Computed values

Q: What does r2SCAN give for scandium digermanate (space group P2_1/c)?
A: The ε∞ (r2SCAN) is 3.63.

Q: What does r2SCAN give for ThSiO4 (space group P21/c)?
A: The ε∞ (r2SCAN) is 3.79.